Within hybrid DFT (HSE06), ordered Ba₀.₂₅Sr₀.₇₅Se₀.₂₅Te₀.₇₅ [Amm2] (biaxial ε_∥ = +2%, (010) plane) (remark: doubtful) is found to have an electron effective mass of 0.37 m_0.